{"compound": "Sc2Ge2Se5 (0 1 0) surface", "space_group": "Cm, #8", "system": "8.2 Å thick film", "method": "DFT (PBEsol)", "surface energy per unit area [J m⁻²]": 0.36}
{"compound": "NbTa2Hf2C5 (1 1 0) surface", "space_group": "I4/mmm, #139", "system": "9.0 Å thick film", "method": "optB88-vdW", "remark": "doubtful: it includes the strain energy of another functional's geometry", "surface energy per unit area [J m⁻²]": 1.80}
{"compound": "CdBeSSe (11-20) surface", "space_group": "P3m1, #156", "system": "17.1 Å thick film", "method": "DFT (r2SCAN)", "surface energy per unit area [J m⁻²]": -0.05}
{"compound": "Cu3Ag (0 0 1) surface", "space_group": "P4/nmm, #129", "system": "13.7 Å thick film", "method": "DFT (LDA)", "remark": "doubtful: it includes the strain energy of another functional's geometry", "surface energy per unit area [J m⁻²]": 1.41}
{"compound": "Cr2MoW3 (1 1 0) surface", "space_group": "P4/mmm, #123", "system": "4.3 Å thick film", "method": "DFT (PBEsol)", "surface energy per unit area [J m⁻²]": 3.27}
{"compound": "Sr2SiO4", "space_group": "Fddd", "system": "(010) surface, 5.1 Å film", "method": "hybrid DFT (HSE06)", "surface energy per unit area [J m⁻²]": 0.62}
{"compound": "TiSr2O3F2 (1 0 0) surface", "space_group": "P4/nmm, #129", "system": "9.4 Å thick film", "method": "SevenNet-l3i5 (machine-learned potential)", "surface energy per unit area [J m⁻²]": 0.59}
{"compound": "CdMgO2 (0 1 0) surface", "space_group": "Pmmn, #59", "system": "6.7 Å thick film", "method": "r²SCAN+D3(BJ)", "surface energy per unit area [J m⁻²]": 1.03}